When Ce1 Na1 P2 Se6 (P21/c, No. 14) is calculated with r²SCAN0, the formation enthalpy is -1.04 eV atom⁻¹.